First-principles data

HSEsol gives the neutral Ni vacancy (V(Ni)) (11-fold site) in tetragonal Ni5GeSi (space group P4/mmm, #123) (28-atom cell) a DOS within ~0.4 eV of EF of 0.214 states/eV per atom.
DFT-PBEsol predicts that a neutral Au-on-In antisite in AuCu4In (space group F-43m) (24-atom cell) has a DOS within ~0.4 eV of EF of 0.338 states/eV per atom.
hybrid DFT (HSE06) predicts that Mo substituting for Ge (site 1 of 3) in IrGe4 (space group P3121) (1 in 24) has a DOS within ~0.4 eV of EF of 0.202 states/eV per atom.
rVV10 predicts that trigonal NbMoSeTe3 (space group P3m1, #156) has a DOS within ~0.4 eV of EF of 0.535 states/eV per atom, a spin polarization near the Fermi level of -5.36 % and a largest single-site spin moment (m_max) of 0.351 Bohr magnetons.
mBEEF gives Pb incorporated on the In sublattice (Pb(In)) in tetragonal Zr2AgIn (space group I4/mmm, #139) (1 in 8) a DOS within ~0.4 eV of EF of 0.912 states/eV per atom.
BEEF-vdW gives a neutral Ga-on-Cu antisite (Ga(Cu)) (4-fold site) in tetragonal Ca2Cu3ZnGa4 (space group P-4m2, #115) (30-atom cell) a DOS within ~0.4 eV of EF of 0.392 states/eV per atom.
hybrid DFT (HSE06) predicts that N incorporated on the O sublattice (N(O)) in tetragonal Cs3PtO4 (space group I4/mmm, #139) (1 in 16) (remark: doubtful: the cells may differ in a second way, such as a distortion that only some of them made, so their differences needn't come from the stated change) has a DOS within ~0.4 eV of EF of 0.434 states/eV per atom.
hybrid DFT (HSE06) gives a neutral H interstitial in AuNbS3 (space group Cmcm) (30-atom cell) a DOS within ~0.4 eV of EF of 0.125 states/eV per atom.